Simulation summary

Task: estimate the r²SCAN+rVV10 result for C8H11BF4N6O2 (P-1, no. 2).
Answer: electrons per atom (filled shells, C 2p) 2.3, band centre from the valence band top (filled shells, C 2p) -5.66 eV, electrons per atom (filled shells, H 1s) 0.5, band centre from the valence band top (filled shells, H 1s) -7.02 eV, electrons per atom (filled shells, B 2p) 0.8 and band centre from the valence band top (filled shells, B 2p) -6.54 eV